Q: What does HSE06 give for Cl2 Na1 O4 Sb3 (Amm2, #38)?
A: The calculated smallest direct band-gap energy Eg,dir is 3.47 eV.

Task: estimate the HSE06 result for Mg2ZnO3 (magnesium zinc oxide) (Immm, #71).
Answer: calculated smallest direct band-gap energy Eg,dir 5.38 eV

Q: What does HSE06 give for Ca2 La1 O6 Sb1 (P21/c, #14)?
A: The calculated smallest direct band-gap energy Eg,dir is 5.77 eV.

Q: What does HSE06 give for Er2 O12 S3 (Pbcn, #60) (remark: 4f levels left out)?
A: The calculated smallest direct band-gap energy Eg,dir is 7.79 eV and the calculated band gap including spin-orbit coupling is 7.78 eV.